Formula; Symmetry; System; Method; Remark; Result
C₂MoTiW; No. 160; -; optB88-vdW; -; density of states within about 0.2 eV of the Fermi energy 0.710 states/eV per atom
AlB2-type niobium diboride; -; at p = 2 GPa; LAK; -; "density of states within about 0.2 eV of the Fermi energy 0.336 states/eV per atom; average vF 8.516 10⁵ m/s"
D022 TiAl3; I4/mmm; at 3 GPa; WC; -; "density of states within about 0.2 eV of the Fermi energy 0.422 states/eV per atom; average vF 4.684 10⁵ m/s"
rock-salt cadmium selenide; -; -; DFT-PBE; doubtful; density of states within about 0.2 eV of the Fermi energy 0.172 states/eV per atom
Co₂MoRu; No. 123; -; DFT (r2SCAN); -; "density of states within about 0.2 eV of the Fermi energy 0.688 states/eV per atom; average vF 3.713 10⁵ m/s; Drude plasma energy ħω_p averaged over directions 5.117 eV; intraband plasma energy for polarisation parallel to the basal plane 4.747 eV; Drude plasma frequency for light polarized along c 5.784 eV; directionally averaged resistivity–mean free path product 9.375 10⁻¹⁶ Ω m²"
Al₃CuNi; No. 156; -; DFT (LDA); -; density of states within about 0.2 eV of the Fermi energy 0.194 states/eV per atom
hcp yttrium; -; -; AM05; -; "density of states within about 0.2 eV of the Fermi energy 1.944 states/eV per atom; average vF 2.607 10⁵ m/s"
Ni₃Ta; No. 139; in the unit cell of TaGa₃; DFT (r2SCAN); -; "density of states within about 0.2 eV of the Fermi energy 0.514 states/eV per atom; average vF 3.636 10⁵ m/s; highest spin moment of any atom 0.079 μB"
AgAl₂Ti; No. 187; -; DFT (LDA); -; "density of states within about 0.2 eV of the Fermi energy 0.469 states/eV per atom; average vF 3.815 10⁵ m/s"
TaHfC2; P-3m1; on the lattice of TaNbC2; DFT (LDA); -; "density of states within about 0.2 eV of the Fermi energy 0.288 states/eV per atom; average vF 5.901 10⁵ m/s"
F₂Hf; No. 139; -; DFT (LDA); -; "density of states within about 0.2 eV of the Fermi energy 0.544 states/eV per atom; average vF 3.763 10⁵ m/s"
Heusler LiAg2Sn; Fm-3m; -; WC; -; "density of states within about 0.2 eV of the Fermi energy 0.228 states/eV per atom; average vF 12.13 10⁵ m/s"
rock-salt zirconium monocarbide; -; -; DFT (r2SCAN); -; "density of states within about 0.2 eV of the Fermi energy 0.134 states/eV per atom; Drude plasma energy ħω_p averaged over directions 3.222 eV; directionally averaged resistivity–mean free path product 32.20 10⁻¹⁶ Ω m²"
VNbCS; R3m; -; PW91; -; "density of states within about 0.2 eV of the Fermi energy 0.532 states/eV per atom; average vF 3.546 10⁵ m/s"
AlB2-type zirconium diboride; No. 191; at p = 10 GPa; DFT-PBEsol; -; "density of states within about 0.2 eV of the Fermi energy 0.095 states/eV per atom; Drude plasma energy ħω_p averaged over directions 4.594 eV; intraband plasma energy for polarisation parallel to the basal plane 4.673 eV; directionally averaged resistivity–mean free path product 22.01 10⁻¹⁶ Ω m²; ρλ figure of merit for basal-plane transport 21.27 10⁻¹⁶ Ω m²; ρλ product along [001] 23.67 10⁻¹⁶ Ω m²"
CHf₂N; No. 187; -; DFT (LDA); -; density of states within about 0.2 eV of the Fermi energy 0.219 states/eV per atom
breithauptite (nickel antimonide); -; uniaxial strain ε = -1.5% along [0001]; DFT (LDA); -; "density of states within about 0.2 eV of the Fermi energy 0.496 states/eV per atom; average vF 6.233 10⁵ m/s; strain energy Es 2.158 meV atom⁻¹; axial stress under uniaxial loading (tensile positive) -2.531 GPa"
CrB-type calcium monosilicide; -; at p = 2 GPa; DFT-PBEsol; -; "density of states within about 0.2 eV of the Fermi energy 0.459 states/eV per atom; Drude plasma energy ħω_p averaged over directions 3.067 eV; directionally averaged resistivity–mean free path product 23.32 10⁻¹⁶ Ω m²"
Ti; P6/mmm; -0.5% uniaxial strain along [1-100]; DFT-PBE; -; "density of states within about 0.2 eV of the Fermi energy 0.934 states/eV per atom; average vF 2.318 10⁵ m/s"
ZrWN; P4/nmm; -; DFT (LDA); -; density of states within about 0.2 eV of the Fermi energy 0.874 states/eV per atom
L12 Rh₃Ti; -; -; DFT-PBEsol; -; "density of states within about 0.2 eV of the Fermi energy 0.868 states/eV per atom; average vF 4.206 10⁵ m/s; Drude plasma energy ħω_p averaged over directions 6.126 eV; directionally averaged resistivity–mean free path product 6.913 10⁻¹⁶ Ω m²"
CMoSTa; No. 156; -; AM05; -; "density of states within about 0.2 eV of the Fermi energy 0.429 states/eV per atom; average vF 5.251 10⁵ m/s"
CdO; Fm-3m; -; SCAN; -; density of states within about 0.2 eV of the Fermi energy 0.015 states/eV per atom
HfMoCN; P3m1; -; DFT-PBEsol; -; "density of states within about 0.2 eV of the Fermi energy 0.358 states/eV per atom; average vF 3.573 10⁵ m/s; G_VRH 178.9 GPa; Hill-averaged Young's modulus 447.0 GPa; elastic stiffness constant C11 523.5 GPa; elastic stiffness constant C12 197.9 GPa"